* Ag2MgSnS3Se (Cm): DFT (r2SCAN) D$_{calc}$ 4.488 g/cm3, avg. NN distance r$_{NN}$ 2.472 Å, lattice constant a 8.146 Å, b-axis length 8.035 Å, c 7.280 Å, angle β between the conventional lattice vectors a and c 124.0 degrees
* BiN (C2/m): rev-vdW-DF2 D$_{calc}$ 5.266 g/cm3, avg. NN distance r$_{NN}$ 2.067 Å, lattice constant a 7.417 Å, b-axis length 4.328 Å, c 8.979 Å, angle β between the conventional lattice vectors a and c 102.6 degrees
* trigonal SrLaAu$_2$Ga$_2$ (P$\bar{3}$m1): DFT-PBEsol (remark: doubtful) D$_{calc}$ 8.860 g/cm3, avg. NN distance r$_{NN}$ 2.849 Å, lattice constant a 4.554 Å, c 7.928 Å
* trigonal CaLaZnCu (P3m1): DFT (r2SCAN) D$_{calc}$ 4.872 g/cm3, avg. NN distance r$_{NN}$ 2.721 Å, lattice constant a 5.115 Å, c 4.632 Å, ⟨d$_{NN}$⟩ (Zn site, 2-fold coordination) 2.316 Å
* monoclinic ordered GeS$_{1.5}$Se$_{0.5}$ (Pm): r2SCAN+rVV10 D$_{calc}$ 4.296 g/cm3, avg. NN distance r$_{NN}$ 2.426 Å, lattice constant a 5.981 Å, b-axis length 3.461 Å, c 5.983 Å, angle β between the conventional lattice vectors a and c 90.01 degrees
* monoclinic Sr$_2$ZrSnO$_6$ (Pm): DFT (r2SCAN) D$_{calc}$ 4.332 g/cm3, avg. NN distance r$_{NN}$ 2.064 Å, lattice constant a 6.094 Å, b-axis length 3.923 Å, c 8.222 Å, angle β between the conventional lattice vectors a and c 110.2 degrees
* tetragonal Sc$_4$ZrO$_4$ (I4/m): DFT (r2SCAN) D$_{calc}$ 4.957 g/cm3, avg. NN distance r$_{NN}$ 2.209 Å, lattice constant a 7.156 Å, c 4.383 Å, ⟨d$_{NN}$⟩ (O site, 6-fold coordination) 2.237 Å
* orthorhombic ordered Cd$_{0.6}$Zn$_{0.4}$S$_{0.8}$Te$_{0.2}$ (Imm2): hybrid DFT (HSE06) D$_{calc}$ 4.875 g/cm3, avg. NN distance r$_{NN}$ 2.460 Å, lattice constant a 4.101 Å, b-axis length 20.94 Å, c 5.742 Å, average distance between S and its 4 nearest neighbours 2.472 Å
* orthorhombic BAlIn$_2$N$_3$P (Amm2): DFT (r2SCAN) D$_{calc}$ 5.295 g/cm3, avg. NN distance r$_{NN}$ 1.872 Å, lattice constant a 3.342 Å, b-axis length 6.495 Å, c 9.836 Å, average distance between Al and its 3 nearest neighbours 1.971 Å
* Hf3TiC2N2 (Pmm2): DFT (r2SCAN) D$_{calc}$ 11.39 g/cm3, avg. NN distance r$_{NN}$ 2.233 Å, lattice constant a 3.209 Å, b-axis length 4.492 Å, c 6.424 Å, ⟨d$_{NN}$⟩ (Ti site, 6-fold coordination) 2.260 Å
* orthorhombic AuSn (Cmcm): DFT (r2SCAN) D$_{calc}$ 11.84 g/cm3, lattice constant a 4.072 Å, b-axis length 10.99 Å, c 3.959 Å; vs experiment: AuSn (NiAs type, P63/mmc): density 11.6 g/cm³
* trigonal RbKPtF$_6$ (P312): hybrid DFT (HSE06) D$_{calc}$ 3.822 g/cm3, avg. NN distance r$_{NN}$ 2.120 Å, lattice constant a 6.260 Å, ⟨d$_{NN}$⟩ (K site, 6-fold coordination) 2.619 Å
* Ba4SbTe2Cl (I4/mmm): hybrid DFT (HSE06) D$_{calc}$ 4.705 g/cm3, avg. NN distance r$_{NN}$ 3.449 Å, lattice constant a 6.956 Å, c 14.03 Å, ⟨d$_{NN}$⟩ (Cl site, 6-fold coordination) 3.523 Å
* Rb2NaInCl4 (P2/m): hybrid DFT (HSE06) D$_{calc}$ 2.870 g/cm3, avg. NN distance r$_{NN}$ 3.093 Å, lattice constant a 7.766 Å, b-axis length 4.516 Å, c 7.868 Å, angle β between the conventional lattice vectors a and c 109.2 degrees
* orthorhombic YNiSi$_2$ (Amm2): DFT (r2SCAN) D$_{calc}$ 4.425 g/cm3, avg. NN distance r$_{NN}$ 2.388 Å, lattice constant a 4.082 Å, b-axis length 5.921 Å, c 6.328 Å, average distance from the Si site to its first coordination shell 2.179 Å
* trigonal Hf$_6$N$_2$O (P$\bar{3}$1m): DFT (r2SCAN) D$_{calc}$ 13.34 g/cm3, avg. NN distance r$_{NN}$ 2.267 Å, lattice constant a 5.581 Å, c 5.146 Å, ⟨d$_{NN}$⟩ (Hf site, 3-fold coordination) 2.274 Å
* rhombohedral BiTlSe$_3$ (R3m): r2SCAN+D3(BJ) D$_{calc}$ 7.768 g/cm3, avg. NN distance r$_{NN}$ 2.840 Å, lattice constant a 4.128 Å, c 28.26 Å, ⟨d$_{NN}$⟩ (Tl site, 6-fold coordination) 2.883 Å
* L21 CrCo$_2$Al, (001) biaxial strain, ε = +1%: DFT (r2SCAN) D$_{calc}$ 7.125 g/cm3, avg. NN distance r$_{NN}$ 2.461 Å, smallest first-neighbour distance of cobalt 2.461 Å, longest Co bond length in the first coordination shell 2.461 Å, perpendicular strain ε$_⊥$ along the (001) normal -1.082 %
* tetragonal Mg$_2$CoAg (P4/mmm): DFT (r2SCAN) (remark: doubtful: a missing or small moment may come from starting with too little spin, or none) D$_{calc}$ 5.761 g/cm3, avg. NN distance r$_{NN}$ 2.672 Å, lattice constant a 3.125 Å, c 6.358 Å, ⟨d$_{NN}$⟩ (Co site, 12-fold coordination) 2.786 Å
* K2PbSnP2 (P3m1): DFT (r2SCAN) D$_{calc}$ 4.235 g/cm3, avg. NN distance r$_{NN}$ 2.857 Å, lattice constant a 4.080 Å, c 12.68 Å, ⟨d$_{NN}$⟩ (P site, 3-fold coordination) 2.687 Å
* tetragonal Au$_3$Sb (I4/mmm): DFT (r2SCAN) D$_{calc}$ 15.22 g/cm3, avg. NN distance r$_{NN}$ 2.985 Å, lattice constant a 4.222 Å, c 8.722 Å, ⟨d$_{NN}$⟩ (Au site, 12-fold coordination) 3.018 Å
* monoclinic CuTe$_2$S (Cm): DFT (r2SCAN) D$_{calc}$ 5.922 g/cm3, avg. NN distance r$_{NN}$ 2.404 Å, lattice constant a 8.063 Å, b-axis length 3.661 Å, c 7.069 Å, angle β between the conventional lattice vectors a and c 109.4 degrees
* Mo2Co3Ni (P-6m2): DFT-PBEsol (remark: doubtful) D$_{calc}$ 9.798 g/cm3, avg. NN distance r$_{NN}$ 2.507 Å, lattice constant a 2.620 Å, c 12.19 Å, ⟨d$_{NN}$⟩ (Co site, 12-fold coordination) 2.576 Å
* monoclinic ordered As$_{0.5}$P$_{1.5}$Bi (Cm): r2SCAN+D3(BJ) D$_{calc}$ 6.285 g/cm3, avg. NN distance r$_{NN}$ 2.467 Å, lattice constant a 11.63 Å, b-axis length 3.754 Å, c 8.272 Å, angle β between the conventional lattice vectors a and c 121.0 degrees